Computed values

[HSE06] baddeleyite-type HfO2, pair made of a tungsten-for-hafnium substitution and a lanthanum-for-hafnium substitution, charge +2, spin 1/2, about C1 symmetry, nucleus: W with 7 O at 1.83 to 2.23 Å, part of the defect, 4.6 Å from the atom with the most spin (remark: transition-metal guests' couplings missed their lab check; the isotropic part lacks core polarization; in a test radical the isotropic part was over 25% off the all-electron value): axial hyperfine parameter b for ¹⁸³W (with A∥ = a + 2b) = 0.04 MHz
[r2SCAN on HSE06 geometries] monoclinic ZrO2, tungsten-for-zirconium substitution, charge +1, spin 1/2, about C1 symmetry, nucleus: W with 7 O at 1.91 to 2.24 Å, part of the defect and with the most spin (remark: transition-metal guests' couplings missed their lab check; the orbital term is left out, and may be large; the isotropic part lacks core polarization; in a test radical the isotropic part was over 25% off the all-electron value): axial hyperfine parameter b for ¹⁸³W (with A∥ = a + 2b) = 31.9 MHz